| crystal | space group | theory | remark | ΔH_mix relative to RuCo2NiSi8 (Pmmm) and RuIr2NiSi8 (Pmmm) [meV/atom] |
|---|---|---|---|---|
| RuCoIrNiSi8 | Pmm2 | GGA-PBEsol | doubtful: the cell and its end members may not have kept one structure | 2.319 |